DFT results

Crystal; Space group; Theory; Heat of formation [eV atom⁻¹]
Ag2MgGeTe4; I-4; r²SCAN; -0.33
CuC4H4O4·H2O; P-1; r2SCAN+rVV10; -0.75
Rh3YB2; P6/mmm, No. 191; r²SCAN; -0.77
CuC2H3PO3·H2O; P2_1/c, No. 14; r2SCAN+U+rVV10; -0.90